## TiN(111) capped by 1 ML O in the next-layer N positions, with one in three O bearing H, tricarbonyl(trimethylenemethane)ruthenium adsorbed on a full inhibitor layer of 3-hexyne (bound by hexyne + H* → C6H11*; 3.1 per nm²), 1.62 nm² cell, gas at 10 Pa
transition-state theory on optB88-vdW//r²SCAN+rVV10 results
remark: not checked against measurements; with estimated vibrations
log10 of the equilibrium fractional coverage by the intact molecule at 250 °C, ignoring reactions: -9.2

## amino-functionalized HfO$_2$(001) (monoclinic phase, μ-NH$_2$ coverage 3.8/nm², μ-OH coverage 3.8/nm²), HfCl4 adsorbed on a full inhibitor layer of aniline (bound by aniline + NH2* → C6H6N* + NH3; 3.8 per nm²), 1.06 nm² cell, gas at 10 Pa
transition-state theory on HSE06-D3(BJ)//r²SCAN+rVV10 results
remark: not checked against measurements; the slab has a lower form; with estimated vibrations
log10 of the equilibrium fractional coverage by the intact molecule at 250 °C, ignoring reactions: -5.1

## clean W(110), WF6 adsorbed on a full inhibitor layer of acetylacetone (enol) (bound by Hacac → C5H7O2* + ½ H2; 2.7 per nm²), 1.48 nm² cell, gas at 10 Pa
transition-state theory on rev-vdW-DF2//r²SCAN+rVV10 results
remark: not checked against measurements; the adsorbed precursor is ionized, so this holds only at about one per cell; with estimated vibrations
log10 of the equilibrium fractional coverage by the intact molecule at 400 °C, ignoring reactions: -7.6

## disordered RuO2 layer on Ru(0001), with 3.8 OH per nm² (a model of ruthenium's native oxide), MoCl5 adsorbed on a full inhibitor layer of butanethiol (bound by BuSH + OH* → C4H9S* + H2O; 3.8 per nm²), less one molecule per cell,, 1.57 nm² cell, gas at 10 Pa
transition-state theory on optB88-vdW//r²SCAN+rVV10 results
remark: not checked against measurements; it binds more strongly between the inhibitors; its electronic state is in doubt; one patch of a glass that a learned potential made; rates may be too high at low temperature; the adsorbed precursor is ionized, so this holds only at about one per cell; the reference layer relaxed to a lower form; with estimated vibrations
log10 of the equilibrium fractional coverage by the intact molecule at 400 °C, ignoring reactions: -4.6

## a-WO$_3$ with 4.1 OH/nm² (W native oxide model), bis(ethylcyclopentadienyl)ruthenium adsorbed on a full inhibitor layer of 3-hexyne (bound by hexyne + H* → C6H11*; 2.7 per nm²), less one molecule per cell,, 1.46 nm² cell, gas at 10 Pa
transition-state theory on HSE06-D3(BJ)//r²SCAN+rVV10 results
remark: not checked against measurements; one patch of a glass that a learned potential made; with estimated vibrations
log10 of the equilibrium fractional coverage by the intact molecule at 250 °C, ignoring reactions: -5.3

## β-Si3N4(0001) with 6.0 OH and 6.0 NH per nm², carrying the product of O-H* + Mo(NMe2)4 → O-Mo(NMe2)3* + HNMe2, H2 adsorbed, 1.50 nm² cell, gas at 10 Pa
transition-state theory on ωB97M-V//r²SCAN+rVV10 results
remark: not checked against measurements; a bond of the adsorbed molecule is much longer than in the gas; the precursor's own reaction is doubtful; the slab has a lower form
log10 of the equilibrium fractional coverage by the intact molecule at 250 °C, ignoring reactions: -14.2

## bare Ru(0001), TiBr4 adsorbed on a full inhibitor layer of aniline (bound by aniline → C6H6N* + ½ H2; 1.9 per nm²), 1.57 nm² cell, gas at 10 Pa
transition-state theory on optB88-vdW//r²SCAN+rVV10 results
remark: not checked against measurements; with estimated vibrations
log10 of the equilibrium fractional coverage by the intact molecule at 400 °C, ignoring reactions: -3.4

## clean Cu(111), (benzene)(1,3-cyclohexadiene)ruthenium adsorbed, 0.88 nm² cell, gas at 10 Pa
transition-state theory on rev-vdW-DF2//r²SCAN+rVV10 results
remark: this method missed its lab check on desorption
log10 of the equilibrium fractional coverage by the intact molecule at 250 °C, ignoring reactions: -7.3

## amorphous SiO$_2$ bearing 4.1 fluorine atoms per square nanometer, methoxo(methyl)bis(methylcyclopentadienyl)hafnium adsorbed, 1.45 nm² cell, gas at 10 Pa
transition-state theory on optB88-vdW//r²SCAN+rVV10 results
remark: not checked against measurements; one patch of a glass that a learned potential made; the adsorbed molecule has a nearly broken bond; the slab has a lower form
log10 of the equilibrium fractional coverage by the intact molecule at 250 °C, ignoring reactions: -9.0

## (0001) face of 4H-SiC with a single hydrogen atom on every outermost silicon, tetrakis(tert-butoxo)hafnium adsorbed, 1.56 nm² cell, gas at 10 Pa
transition-state theory on optB88-vdW//r²SCAN+rVV10 results
remark: not checked against measurements; on the hexagonally stacked one of this polytype's two terraces
log10 of the equilibrium fractional coverage by the intact molecule at 250 °C, ignoring reactions: -6.4

## bare amorphous Al2O3, HfCl4 adsorbed on a full inhibitor layer of aniline (bound by aniline → C6H6N* + H*; 2.7 per nm²), 1.11 nm² cell, gas at 10 Pa
transition-state theory on optB88-vdW//r²SCAN+rVV10 results
remark: not checked against measurements; one patch of a glass that a learned potential made; with estimated vibrations
log10 of the equilibrium fractional coverage by the intact molecule at 250 °C, ignoring reactions: -2.0